At the GGA-PBEsol level, a sheet of MnPSe3 (remark: not the ground state) shows a DOS near E$_{F}$ (about ±0.2 eV) of 0.419 states/eV per atom, a spin polarization around the Fermi energy of 61.18 % and a largest local spin magnetic moment μ$_{spin}$ of 3.906 Bohr magnetons.
At the r²SCAN level, hcp Tc [No. 194] (+2.4% axial strain in the [1-100] direction) shows a DOS near E$_{F}$ (about ±0.2 eV) of 0.997 states/eV per atom, a mean Fermi velocity ⟨v$_{F}$⟩ of 5.000 10⁵ m/s and a longitudinal stress in uniaxial tension (+) or compression (−) of 8.311 GPa.
At the WC level, WAl3 [I4/mmm] shows a DOS near E$_{F}$ (about ±0.2 eV) of 0.686 states/eV per atom and a mean Fermi velocity ⟨v$_{F}$⟩ of 3.690 10⁵ m/s.
According to r²SCAN, LiCoGa2 [Fm-3m] has a DOS near E$_{F}$ (about ±0.2 eV) of 0.510 states/eV per atom, a mean Fermi velocity ⟨v$_{F}$⟩ of 5.868 10⁵ m/s, a G$_{VRH}$ of 59.47 GPa, a Young's modulus (Voigt–Reuss–Hill average) of 153.6 GPa, an elastic tensor component C$_{11}$ of 156.7 GPa and an elastic tensor component C$_{12}$ of 105.4 GPa.